Calculated properties

crystal; system; functional; remark; shortest bond length Al-Ni [Å]; longest bond length Al-Ni [Å]; shortest bond length Al-Al [Å]; longest bond length Al-Al [Å]; bond length Al-Cl (to the adsorbate) [Å]; bond length Al-Mo (to the adsorbate) [Å]
bare NiAl (110) substrate; "surface Al atom (bonded to 6 Ni and 3 Al, and to Cl and Mo of the adsorbate; 0.1 Å above the adsorbate-free surface's top heavy atom) beside reacted MoOCl4 (split into Cl3MoO (on Al and Ni) and Cl (on Al and Ni)), coverage = 1.08/nm2"; r²SCAN+rVV10; other products may be lower; 2.46; 2.59; 2.82; 2.96; 2.39; 3.13